Crystal & System & Functional & Remark & NQCC C_Q for Ga-71 [MHz] & Quadrupolar asymmetry parameter ηQ \\
\hline
amorphous InGaZnO4 of low density (4.75 g/cm³) & Ga atom (bonded to 4 O; 3.52 Å from the defect) at interstitial H (charge -1; as H on metal; nearest metals In at 1.9 Å, Zn at 1.9 Å, In at 2.3 Å, Ga at 3.1 Å and In at 3.3 Å) & r2SCAN meta-GGA & such values missed their lab check; a learned potential made the glass; usually not the lowest form at this charge; includes a lasting rearrangement of the glass & 8.3 & 0.67 \\